{"compound": "interfacial O-vacancy–NH complex at the a-HfO2/1L-WS2 interface", "system": "z = 1.1 Å into amorphous HfO2, with z = 0 at interface 1", "method": "TASK", "remark": "one site in one model; a metastable level in HSE06; the passivant doesn't stay bonded at the defect; the same calculation in HSE06 missed its lab check", "thermodynamic charge transition level ε(+2/+1) relative to the valence band maximum of monolayer WS2 [eV]": 1.43}